Calculated properties

Ru(acac)3* → Ru(acac)2* + acac* on O-precovered Ru(10-15) (5.9 O/nm²) (1.69 nm² cell, acac: acetylacetonate) was studied in r2SCAN+rVV10//rev-vdW-DF2 (remark: the same calculation in rev-vdW-DF2 missed its lab check on clean surfaces' barriers; the layer rearranges into a higher form than its reference, and a lower one may exist; the search may have missed a lower arrangement of the layer), where its energy barrier for the surface reaction from the adsorbed initial state equals 0.74 eV and its saddle-point energy with respect to the gaseous reactant equals -3.19 eV. the reaction Ir(acac)(CO)2* → Ir(CH3C(O)CC(CH3)O)(CO)2* + H* on Ir(111) precovered with 3.7 NH per nm² (1.61 nm² cell, acac: acetylacetonate) was studied in RPBE//rev-vdW-DF2 (remark: the layer has a lower arrangement that the search missed; the barrier may be far too high, as the path may not begin at the reactant's lowest pose; the search may have missed a lower arrangement of the layer), where its energy barrier for the surface reaction from the adsorbed initial state equals 1.56 eV, its saddle-point energy with respect to the gaseous reactant equals 1.15 eV and its change in apparent activation energy relative to the clean surface, both measured from the gas phase equals 0.58 eV.